3C-SiC (space group F-43m, No. 216), Cr incorporated on the C sublattice (Cr_C), q = +1, spin moment 3 μB, Cr relaxed off-site into an interstitial-vacancy-like configuration, defect density 1e20 cm⁻³, without phonon-carrier scattering / PBEsol (partly with r2SCAN force constants) + T-matrix and Boltzmann transport (remark: the same calculation in r2SCAN missed its lab check on dopants that give free carriers; leaves out scattering by the defect's spin or reorientation; may not be converged in the phonon mesh) / κ_lat at 300 K with the defects modeled as pure mass disorder: 270 W/(m·K)
O vacancy in a-InGaZnO₄ (quench rate 3 K/ps), sample #3, 168 atoms / HISS + transition-state theory with r2SCAN prefactors (remark: a learned potential made the glass; not checked against measurements) / log₁₀ D_eff (cm² s⁻¹) at 100 °C, accounting for trapping in charge state 0, with the Fermi level at the conduction-band minimum: -25.0 / log₁₀ D_eff (cm² s⁻¹) at 200 °C, accounting for trapping in charge state 0, with the Fermi level at the conduction-band minimum: -19.8 / log₁₀ D_eff (cm² s⁻¹) at 300 °C, accounting for trapping in charge state 0, with the Fermi level at the conduction-band minimum: -16.4 / log₁₀ D_eff (cm² s⁻¹) at 400 °C, accounting for trapping in charge state 0, with the Fermi level at the conduction-band minimum: -14.1